Simulation summary

- Pd3Sn2Ge (P21/c): r²SCAN density 9.49 g/cm³, energy above competing phases 4 meV/atom, cohesive energy 4.25 eV/atom, states at Fermi level 0.26 per eV per atom
- SrCa₃O₄ (Pm3̄m): r²SCAN density 3.83 g/cm³, energy above competing phases 45 meV/atom, cohesive energy 5.54 eV/atom
- Y₆N₅F (C2/m): r²SCAN density 5.86 g/cm³, energy above competing phases 19 meV/atom, cohesive energy 6.24 eV/atom, states at Fermi level 0.21 per eV per atom
- KTh₂Sb₃ (P3̄m1): r2SCAN+rVV10 density 6.68 g/cm³, cohesive energy 4.61 eV/atom
- Zn₉In₁₄Te₆Se₂₄ (C2): r2SCAN+rVV10 density 5.36 g/cm³, energy above competing phases 55 meV/atom, cohesive energy 3.11 eV/atom
- AuSeO₃ (P1̄): optB86b-vdW density 6.87 g/cm³, energy above competing phases 34 meV/atom
- CrCo₂Pd₄ (C2/m): r²SCAN density 10.09 g/cm³, energy above competing phases 90 meV/atom, cohesive energy 4.20 eV/atom, states at Fermi level 0.79 per eV per atom
- K8Mg7RuF24 (Pm-3m): r2SCAN+rVV10 density 3.43 g/cm³, energy above competing phases 40 meV/atom, cohesive energy 4.62 eV/atom
- PbYO2 (R-3m): r²SCAN density 7.45 g/cm³, energy above competing phases 120 meV/atom, cohesive energy 5.77 eV/atom, states at Fermi level 0.12 per eV per atom
- ScSb₅O₁₄ (P2₁): r²SCAN density 6.28 g/cm³, energy above competing phases 2 meV/atom, cohesive energy 4.58 eV/atom
- ScTi₂Tc₄ (R3̄m): r²SCAN density 8.26 g/cm³, energy above competing phases 31 meV/atom, cohesive energy 5.90 eV/atom, states at Fermi level 0.55 per eV per atom
- Bi₂MgO₄ (P4₂/mbc): r²SCAN density 7.43 g/cm³, energy above competing phases 10 meV/atom, cohesive energy 4.28 eV/atom
- BeAl₂SiO₆ (Pnma): r2SCAN+rVV10 density 3.90 g/cm³, energy above competing phases 68 meV/atom, cohesive energy 6.48 eV/atom
- Zr₆C₅N (C2/m): r²SCAN density 6.66 g/cm³, energy above competing phases -2 meV/atom, cohesive energy 7.61 eV/atom, states at Fermi level 0.15 per eV per atom
- Mg₃Zn₁₂GeF₃₂ (Cmmm): r2SCAN+rVV10 density 4.62 g/cm³, energy above competing phases 28 meV/atom, cohesive energy 3.99 eV/atom
- CaB₆ (Pm3̄m): r²SCAN density 2.46 g/cm³, energy above competing phases -143 meV/atom, cohesive energy 6.06 eV/atom, states at Fermi level 0.02 per eV per atom [measured: density = 2.49 g/cm³ (298 K)]
- La₇Cu₈RhO₁₆ (P2/m): r2SCANh density 5.59 g/cm³
- Pt4InSn3 (P63/mmc): r²SCAN density 12.81 g/cm³, energy above competing phases -6 meV/atom, cohesive energy 4.99 eV/atom, states at Fermi level 0.38 per eV per atom
- AlVO₃ (R3̄): r²SCAN density 4.51 g/cm³, energy above competing phases 33 meV/atom, cohesive energy 6.31 eV/atom
- scheelite-type SrZnF₄: r²SCAN density 4.41 g/cm³, energy above competing phases 18 meV/atom, cohesive energy 4.51 eV/atom
- Mg₂B₂O₅ (P2₁/c): r²SCAN density 2.91 g/cm³, energy above competing phases -15 meV/atom, cohesive energy 6.18 eV/atom [measured: density = 2.91 g/cm³ (suanite, calculated from X-ray cell)]
- FeAs₃ (C2/c): r²SCAN density 6.57 g/cm³, energy above competing phases 47 meV/atom, cohesive energy 3.37 eV/atom
- Bi2Ti4O11 (C2/c): r²SCAN density 6.24 g/cm³, energy above competing phases -5 meV/atom, cohesive energy 5.96 eV/atom [measured: density = 6.1 g/cm³ (single crystal, pycnometric)]
- Fe₈Co₁₁Ge₄ (P4̄2m): r²SCAN density 8.46 g/cm³, energy above competing phases 21 meV/atom, cohesive energy 4.74 eV/atom, states at Fermi level 0.18 per eV per atom
- NaGaS₂ (P3m1): r²SCAN density 2.99 g/cm³, cohesive energy 3.36 eV/atom
- CdInO(OH)₂F (Cm): r2SCAN+rVV10 density 5.28 g/cm³, energy above competing phases 102 meV/atom, cohesive energy 3.84 eV/atom
- Zn₂Ge₂As₃P (C2): r²SCAN density 5.06 g/cm³, energy above competing phases 3 meV/atom, cohesive energy 3.08 eV/atom
- Be₂V₂O₇ (C2/c): r2SCAN+rVV10 density 3.31 g/cm³, cohesive energy 6.02 eV/atom
- TaMo2Sb (P4/nmm): r²SCAN density 10.77 g/cm³, energy above competing phases 74 meV/atom, cohesive energy 5.48 eV/atom, states at Fermi level 0.73 per eV per atom
- LiCr2N3 (P-3m1): r²SCAN density 4.78 g/cm³, energy above competing phases 116 meV/atom, cohesive energy 4.47 eV/atom, states at Fermi level 0.54 per eV per atom
- Mg₂RhGa (P6₃/mmc): r2SCAN+rVV10 density 5.30 g/cm³, energy above competing phases 15 meV/atom, cohesive energy 3.59 eV/atom, states at Fermi level 0.57 per eV per atom
- Li₁₉Ga₈C₄₈ (P3m1): r2SCAN+rVV10 density 2.76 g/cm³, energy above competing phases 15 meV/atom, cohesive energy 5.77 eV/atom, states at Fermi level 0.15 per eV per atom